With HSE, we obtain for Y substituting for Tb in TbCu4In (F-43m) (1 in 4) a DOS near EF (about ±0.4 eV) of 0.142 states/eV per atom, a spin polarization P close to the Fermi level of -5.61 %, a net μ_spin per cell of 18.05 μ_B and a max. atomic spin moment ms of 6.057 μ_B.

Calculations on W3NbTa2C6 (Cm, monoclinic) with rSCAN yield a DOS near EF (about ±0.4 eV) of 0.498 states/eV per atom.

With LAK, we obtain for a neutral N interstitial in CrMoCN (P-3m1) (32-atom cell) a DOS near EF (about ±0.4 eV) of 0.349 states/eV per atom.

With r²SCAN, we obtain for a neutral vacant In site (VIn) (next to 2 In and 8 La) in In3La5 (C2/c, monoclinic) (32 atoms/cell) a DOS near EF (about ±0.4 eV) of 1.075 states/eV per atom.

With HISS, we obtain for a neutral Cu-on-Nb antisite defect (CuNb) in CuMoNb2 (P4/mmm, tetragonal) (32 atoms/cell) a DOS near EF (about ±0.4 eV) of 0.567 states/eV per atom.

With LDA (VWN), we obtain for a Fe dopant on a Co site (FeCo) (site 3 of 5) in Co5Rh3Ir2 (P3m1, trigonal) (with 20% iron) a DOS near EF (about ±0.4 eV) of 1.376 states/eV per atom, a spin polarization P close to the Fermi level of -3.86 %, a net μ_spin per cell of 8.68 μ_B and a max. atomic spin moment ms of 2.341 μ_B.

With r2SCAN+SOC, we obtain for neutral interstitial H (H_i) in Pd3Pt (I4/mmm, tetragonal) (32 atoms/cell) a DOS near EF (about ±0.4 eV) of 1.461 states/eV per atom.

With vdW-DF2, we obtain for a neutral Te-on-Pd antisite defect (TePd) in Pd2Te3 (R-3m, rhombohedral) (35 atoms/cell) a DOS near EF (about ±0.4 eV) of 0.538 states/eV per atom.